Computed values

## orthorhombic Mn2CaO5 in No. 59, uniaxial strain ε = +3% along [001]
r2SCAN meta-GGA results
remark: doubtful
theoretical min. direct gap: 1.060 eV

## orthorhombic Cu6Ni5Mn in No. 71
SOGGA11 results
magnetic moment per atom: 0.4 μB per atom